First-principles data

R-3m Bi4Se3(0001) on Pnma SrCO3(100) by r²SCAN+rVV10 (remark: this method failed a lab check: work of separation) -> interfacial work of separation 0.27 J/m^2